DFT results

r2SCAN+rVV10 shifted to the HSE06 gap predicts that NaYAt4 (space group P2/m, #10) has a refractive index at long wavelengths of 2.17, an electronic permittivity of 4.72, a refractive index at 589 nm of 2.29, a birefringence at long wavelengths of 0.058, a birefringence at 589 nm of 0.078 and a Abbe number of 12.

r²SCAN gives K2NiF4-type Rb2MgF4 a gap slope with pressure of 140 meV/GPa, a calculated gap slope with log volume of -6.59 eV, a calculated least direct gap slope with log volume of -6.64 eV and a hydrostatic bulk modulus of 47.1 GPa.

r²SCAN predicts that VRhSb (space group F-43m) (remark: metallic, and in good metals electrons carry most of the heat) has a bulk over shear modulus of 3.14, a longitudinal sound speed of 5.00 km/s, a transverse sound speed of 2.37 km/s, a mean sound speed of 2.66 km/s, a Debye temperature of 299 K and a minimum lattice thermal conductivity of 0.77 W/(m K).

r²SCAN gives Mg3ZrNi8 (space group R3m, #160) an electrons per atom (filled shells, Zr 4d) of 3.4, a band centre from the Fermi level (filled shells, Zr 4d) of -2.65 eV, an electrons per atom (filled shells, Ni 3d) of 8.9 and a band centre from the Fermi level (filled shells, Ni 3d) of -1.96 eV.

r²SCAN predicts that 6H-perovskite Ba3ZnRu2O9 has a largest spin moment within a sphere of 1.41 μB and a best other order less best altermagnet of -21 meV per magnetic atom.

r2SCAN + SOC predicts that HfFeIn5 (space group P4/mmm, #123) has an orbital moments (spins along c, Fe) of 0.078 μB and an orbital moments (spins along a, Fe) of 0.101 μB.

r²SCAN predicts that Zr2PN (space group P6_3/mmc, #194) has an electrons per atom (filled shells, Zr 4d) of 2.8, a band centre from the Fermi level (filled shells, Zr 4d) of -3.44 eV, an electrons per atom (filled shells, P 3p) of 3.8, a band centre from the Fermi level (filled shells, P 3p) of -3.51 eV, an electrons per atom (filled shells, N 2p) of 4.1 and a band centre from the Fermi level (filled shells, N 2p) of -5.17 eV.

r2SCAN+U+rVV10 predicts that C4H20Cl4CoN2O4 (space group P-1, #2) has an electrons per atom (filled shells, C 2p) of 2.8, a band centre from the valence band top (filled shells, C 2p) of -5.50 eV, an electrons per atom (filled shells, O 2p) of 4.9, a band centre from the valence band top (filled shells, O 2p) of -4.68 eV, an electrons per atom (filled shells, Cl 3p) of 5.7 and a band centre from the valence band top (filled shells, Cl 3p) of -1.43 eV.

r²SCAN predicts that Ca2Pt3AlSi4 (space group P-4m2, #115) has a states at Fermi level with spin-orbit coupling of 0.35 per eV per atom and a cohesive energy with spin-orbit coupling of 5.08 eV/atom.

r²SCAN gives SrPt2In2 (space group C2/m, #12) a unscreened plasma energy of free electrons of 4.47 eV, a least unscreened plasma energy over polarisations of 2.96 eV, a lowest plasmon of 10.50 eV, a plasmonic quality −ε1/ε2 at 633 nm of 0.60, a sunlight absorbed by an opaque piece of 35 % and a daylight through a 10 nm film of 33 %.

r²SCAN predicts that Ba2SrMg3 (space group P4/mmm, #123) has a quadrupole coupling size (Sr) of 11.5 MHz and a highest NQR line (Sr) of 1.91 MHz.

r2SCAN+rVV10 predicts that LiAgAt2 (space group P3m1, #156) has a volume of 36.5 Å³/atom.

r²SCAN gives Pu2O(PO4)2 (space group Cmce, #64) an electron density of states mass of 19 m_e, an effective density of conduction states at 300 K of 2.1e+21 per cm³, a distance to the next conduction band of its spin of 0.00 eV, a distance to the conduction bottom of the other spin of 1.17 eV, a hole mass of 17 m_e and a hole density of states mass of 7.7 m_e.

r2SCAN+rVV10 predicts that ZnIn3AsSe4 (space group P1, #1) has a bulk over shear modulus of 1.85, a longitudinal sound speed of 3.44 km/s, a transverse sound speed of 1.93 km/s, a mean sound speed of 2.15 km/s, a Debye temperature of 212 K and a minimum lattice thermal conductivity of 0.45 W/(m K).

GW (G₀W₀@r2SCAN) gives SeS (space group C2) a calculated band gap of 2.51 eV.

r²SCAN gives CoRh5Al6 (space group Immm, #71) a states at the Fermi level of 0.27 per eV per atom.